First-principles data

[r2SCAN+D3(BJ)-ATM] AgBi3Te4 (I4/mmm, #139): formation energy = -0.10 eV/atom
[HSE06] MnFe2F8 (I-42m, #121) (remark: not the ground state): formation energy = -2.68 eV/atom